Computed values

[PET-OMat-S (machine-learned potential)] Nb2Co3Ir3 in Fmmm: formation energy per atom = -0.36 eV/atom
[DFT (PBEsol)] NaIBr3 in No. 2, Br-site S (S_Br) (3-fold site), 1 in 18: cell spin magnetic moment = 1 μ_B, largest atomic spin magnetic moment = 0.390 μ_B
[r2SCAN meta-GGA] TeO3 in No. 167, Te-site Lu (Lu_Te), 25% Lu: cell spin magnetic moment = 3 μ_B, largest atomic spin magnetic moment = 0.468 μ_B
[r2SCAN meta-GGA] GeO2, (001) slab, about 10 Å thick, with S for the outermost O: calculated energy band gap = 2.63 eV